r²SCAN+U+rVV10 run on InFeO2Cl2 [Pmm2] finished: energy of formation = -1.52 eV/atom
r2SCAN meta-GGA run on PbZrO3 [Pbam] finished: energy of formation = -2.71 eV/atom
r2SCAN meta-GGA run on barium bismuth oxide Ba5Bi2O10 [Cc] finished: energy of formation = -2.22 eV/atom
r²SCAN+rVV10 run on TiTaSe4 [P2/m] finished: energy of formation = -1.11 eV/atom
r²SCAN+rVV10 run on Zr(Te0.2405S0.7595)2 [P-3m1], random mixed crystal finished: energy of formation = -1.60 eV/atom
r2SCAN meta-GGA run on Ga2AlN3 [Imm2] finished: energy of formation = -0.97 eV/atom
r2SCAN meta-GGA run on barium copper oxide BaCu2O3 [Cmmm] finished: energy of formation = -1.49 eV/atom
r2SCAN meta-GGA run on V0.25Zr0.75N [Fm-3m], random mixed crystal finished: energy of formation = -1.74 eV/atom
r2SCAN meta-GGA run on Ca0.25Ba0.75F2 [Pnma], random mixed crystal finished: energy of formation = -4.15 eV/atom
r2SCAN meta-GGA run on Au0.492Al0.508 [Fm-3m], random mixed crystal (remark: The cell didn't keep the structure that is given, since its atoms moved up to 2.1 Å from their sites and it was strained by 7%, so its values are those of a distorted form) finished: energy of formation = -0.24 eV/atom
r²SCAN+U+rVV10 run on MoMnTeO6 [P21212] finished: energy of formation = -1.74 eV/atom
r2SCAN meta-GGA run on Y0.5Sr0.5Ge [Cmcm], random mixed crystal finished: energy of formation = -0.77 eV/atom
r²SCAN+rVV10 run on La2Sb0.5Bi0.5 [I4/mmm], random mixed crystal finished: energy of formation = -1.01 eV/atom
r²SCAN+rVV10 run on (Sb0.75Bi0.25)2Se3 [Pnma], random mixed crystal finished: energy of formation = -0.32 eV/atom
r²SCAN+rVV10 run on BiS2 [P21] finished: energy of formation = -0.36 eV/atom
r2SCAN meta-GGA run on NpPd3 [Pm-3m] finished: energy of formation = -0.72 eV/atom